DFT results

Sn6MgZnO8, 2D sheet
functional: PET-OMat-S (machine-learned potential)
energy of mixing from Sn3ZnO4 and Sn3MgO4 as such sheets: 1.045 meV/atom